Crystal	System	Method	Remark	Result
hydroxylated α-Al2O3(0001) with 15.3 bridging OH per nm²	reaction O-H* + O-Ga(OH)2* → (O)2Ga(OH)* + H2O (condensation; following O-H* + GaMe3 → O-GaMe2* + CH4 and then O-GaMe2* + H2O → O-GaMe(OH)* + CH4 and then O-GaMe(OH)* + H2O → O-Ga(OH)2* + CH4; the grafted Ga is bonded to one O and one OH of the surface), A_cell = 1.37 nm²	r2SCAN+rVV10	charges from the smooth valence density	net charge on the reacting Ga atom from Bader analysis of the transition state 1.92 e; net charge on the reacting H atom from Bader analysis of the transition state 0.63 e
(01-12) GaF3 at the fivefold site	ligand transfer F* + SiHCl(CH3)2 → H* + SiFCl(CH3)2, which hands H to a top Ga atom (originally bonded to 5 F), 2.01 nm² slab cell	r2SCAN+rVV10	-	Bader atomic charge of the reacting gallium atom in the transition-state structure 2.11 e; Bader atomic charge of the reacting fluorine atom in the transition-state structure -0.81 e; Bader atomic charge of the reacting silicon atom in the transition-state structure 2.86 e; Bader atomic charge of the reacting hydrogen atom in the transition-state structure -0.58 e